ordered Mg<sub>0.125</sub>Zn<sub>0.875</sub>Se in F-43m, #216, Gd<sub>Zn</sub>, chemically ordered alloy, 4b site, 4 Se neighbors, mean bond length 2.47 Å by DD-RSH-CAM -> distance from the Gd atom to its nearest neighbour, Se (charge +1) 2.71 Å, displacement of the Gd atom from the lattice site (charge +1) 0.04 Å